Computed values

Compound; Space group; Case; Functional; Result
TiSn2S2Se4; C2/m; sheet, 1 layer; HSE06+D3; calculated Eg (direct) 1.202 eV
Nb5W3; P4/mmm; neutral W-on-Nb antisite defect (site 2 of 3), 32-atom supercell; HSE; near-Fermi-level density of states (DOS, window half-width ≈ 0.4 eV) 0.752 states/eV per atom
Au2Sb; P63/mmc; -; GGA-PBEsol; ΔEf 0.01 eV per atom
Sn4SSe7; Cm; sheet, 1 layer; r²SCAN+D3(BJ); calculated energy gap 1.12 eV
Y6Ga2Al; P-62m; neutral Al-on-Y antisite (11-fold site), 27-atom cell; AM05; near-Fermi-level density of states (DOS, window half-width ≈ 0.4 eV) 1.154 states/eV per atom
Ba2SrLa4O9; R3; -; MACE-MPA-0 (machine-learned potential); atomic volume 19.6 Å³/atom
HfNb2Mo8; C2/m; -; GGA-PBEsol; calculated energy gap 0.00 eV
NbZn2Ga; P4/mmm; neutral Zn-on-Nb antisite, 32-atom cell; GGA-PBEsol; near-Fermi-level density of states (DOS, window half-width ≈ 0.4 eV) 0.277 states/eV per atom